First-principles data

| formula | case | functional | remark | infrared intensity per cell for polarization perpendicular to the surface [km/mol] |
|---|---|---|---|---|
| (101)-oriented alpha-cristobalite SiO2 with 4.9 Q3 Si-OH surface sites per nm² | band of the symmetric N-C stretch of CH3 bonded to N (mixed with the rock of CH3 bonded to N; one mode per cell) at the reacting site after the step O-Hf(C5H5)(NMe2)2* → O-HfH(C5H5)(NMe2)* + MeN=CH2 (earlier: HfCp(NMe2)3 binds at O-H and loses NMe2 as HNMe2), lateral cell size 1.6 nm² | rev-vdW-DF2 | not checked against measurements; the product may have lower forms | 13 |
| bare Si(100), with buckled dimers (p(2×2)) | band of the antisymmetric deformation of CH3 bonded to N (4 modes per cell) at the reacting site after the step SiMe3(NMe2) → SiMe3* + NMe2*, 1.2 nm² cell | PBEsol | not checked against measurements; the product may have lower forms | 7.1 |
| β-Si3N4(0001) with 6.0 NH2 and 6.0 NH per nm² | band of the rock of CH3 bonded to N (the 4th highest in wavenumber of 4 such; one mode per cell) at the reacting site after the step N-H* + SiMe2(NMe2)2 → N-SiMe2(NMe2)* + HNMe2, 1.5 nm² cell | r²SCAN+rVV10 | not checked against measurements; the product may have lower forms | 0.3 |